Calculated properties

According to PBEsol ΔSCF on r2SCAN+rVV10 geometries, an N atom (bonded to 2 C and Al) of intact adsorbed Al(NMe2)3 on clean Si(100)-p(2×2) surface with asymmetric dimers (coverage 0.85 × 10¹⁴ cm⁻²) (remark: its lab check passed, but had no case like this) has a binding energy E_b of the nitrogen 1s level with respect to the vacuum level of the surface without adsorbates (calibrated to one measured line) of 403.43 eV.
According to RPBE, a 4-atom Mg cluster on bare Ti-terminated TiN(111) (not reacted with the substrate) (remark: the same calculation in r2SCAN+rVV10 missed its lab check; the slab's magnetism may be an artefact) has an energy of the heaped or upright form less the flat-lying form of 1.19 eV.